Computed values

Crystal; System; Theory; Remark; Molecular adsorption energy (negative if bound) [eV]
methylated amorphous SiO2 (a model of SiOCH), with 2.8 Si-CH3 and 1.4 OH per nm²; "bis(2,4-dimethylpentadienyl)ruthenium adsorbed on a full inhibitor layer of bis(dimethylamino)dimethylsilane (bound by SiMe2(NMe2)2 + H* → SiC4H12N* + C2H7N; 0.7 per nm²), 1.45 nm² cell"; rev-vdW-DF2//r2SCAN+rVV10; "not checked against measurements; one patch of a glass that a learned potential made; the slab may have a lower form"; -0.65